Task: estimate the r2SCAN+U result for MnNdO₃ in Pnma, no. 62.
Answer: local magnetic moment on Mn excluding 4f moments 3.36 μ_B

Task: estimate the r2SCAN+U result for TbCuSO₇H₃ in Pnma, no. 62.
Answer: local magnetic moment on Cu excluding 4f moments 0.73 μ_B

Task: estimate the r²SCAN result for Sm2Cr2Fe15 in R-3m.
Answer: local magnetic moment on Sm excluding 4f moments -0.34 μ_B and local magnetic moment on Cr excluding 4f moments -0.48 μ_B

Task: estimate the r²SCAN result for Fe₄PrAs₁₂ in Im-3, no. 204.
Answer: local magnetic moment on Pr excluding 4f moments -0.08 μ_B and local magnetic moment on Fe excluding 4f moments 0.38 μ_B

Task: estimate the r²SCAN result for perovskite-type Rh₃HoB.
Answer: local magnetic moment on Rh excluding 4f moments 0.17 μ_B

Task: estimate the r²SCAN result for MoPaErO₆ in P4₂nm, no. 102.
Answer: local magnetic moment on Pa excluding 4f moments 0.08 μ_B and local magnetic moment on Mo excluding 4f moments 1.04 μ_B

Q: What does r²SCAN give for Fe₄DyGe₂ in P4₂/mnm, no. 136?
A: The local magnetic moment on Dy excluding 4f moments is -0.15 μ_B, the local magnetic moment on Fe excluding 4f moments is 2.68 μ_B and the local magnetic moment on Ge excluding 4f moments is -0.07 μ_B.

Task: estimate the r²SCAN result for Ga₆MnSm₂ in Fm-3m, no. 225.
Answer: local magnetic moment on Mn excluding 4f moments 3.08 μ_B and local magnetic moment on Ga excluding 4f moments -0.04 μ_B

Task: estimate the r²SCAN result for DyCo4B in P6/mmm.
Answer: local magnetic moment on B excluding 4f moments -0.08 μ_B

Q: What does r²SCAN give for Np₃DyCs₂O₁₂ in R-3m, no. 166?
A: The local magnetic moment on Np excluding 4f moments is 0.63 μ_B.

Task: estimate the r²SCAN result for AuNi₄Tm in F-43m, no. 216.
Answer: local magnetic moment on Tm excluding 4f moments -0.06 μ_B and local magnetic moment on Ni excluding 4f moments 0.40 μ_B